Computed values

## Pnma SrCO3(001) on P63/mmc WSe2(0001)
r2SCAN+rVV10 results
work of separation: 0.315 J m-2
shortest interatomic distance across the interface: 3.11 Å
interface dipole potential step ΔV: -0.309 eV

## F-43m ZnSe (110) with a P6$_4$22 TaSi$_2$ (10-10) overlayer
r2SCAN+rVV10 with HSE06 band edges results
remark: this method failed a lab check: a barrier's change between two metals on one substrate
φ$_{Bn}$: 0.874 eV
φ$_{Bp}$: 1.47 eV

## Cmcm HfTe5(010) on P-1 Bi4O7(010)
r2SCAN+rVV10 with HSE06 band edges results
remark: this method failed a lab check: a barrier's change between two metals on one substrate
φ$_{Bn}$: 1.41 eV
φ$_{Bp}$: 0.678 eV

## I4$_1$/a SrMoO$_4$ (001)/Fm-3m Rb$_2$S (110) heterojunction
r2SCAN+rVV10 with HSE06 band edges results
VBM of the film relative to the substrate: -2.91 eV
CBM of the film relative to the substrate: -0.691 eV

## P-42$_1$m BaTe$_3$ (001)/P-43m Cu$_3$NbS$_4$ (100) interface
r2SCAN+rVV10 results
shortest interatomic distance across the interface: 2.69 Å

## Pm-3m RuAl (110)/P6$_3$/mmc SrAgP (0001) interface, fit 3
r2SCAN+rVV10 results
remark: this method failed a lab check: work of separation
work of separation: 2.51 J m-2

## P6$_3$/mmc V$_2$AlC (0001)/R-3m CaUO$_4$ (01-12) interface
r2SCAN+rVV10 results
shortest interatomic distance across the interface: 1.96 Å
interface dipole potential step ΔV: 0.472 eV

## BiOBr monolayer/Ru (11-20) interface
r2SCAN+rVV10 with HSE06 band edges results
remark: this method failed a lab check: a barrier's change between two contacts, against spectra
φ$_{Bn}$: -0.475 eV
φ$_{Bp}$: 3.59 eV

## Fm-3m CaF$_2$ (111)/P2$_1$3 RuSi (100) interface, fit 2
r2SCAN+rVV10 results
work of separation: 0.659 J m-2
shortest interatomic distance across the interface: 1.80 Å
interface dipole potential step ΔV: -1.17 eV

## R-3m TlErS$_2$ (0001) with a Fm-3m Pd (110) overlayer
r2SCAN+rVV10 with HSE06 band edges results
remark: this method failed a lab check: a barrier's change between two metals on one substrate; 4f levels left out
φ$_{Bn}$: 1.27 eV
φ$_{Bp}$: 0.546 eV

## Ti$_6$Ge$_2$C (P-3m1, trigonal), (0001)-oriented surface
r2SCAN results
WF: 4.45 eV

## bilayer with PtO$_2$ on top of SnS$_2$
r2SCAN+rVV10 with HSE06 band edges results
remark: this method failed a lab check: barrier for holes
VBM of the bottom layer relative to the top layer: 0.782 eV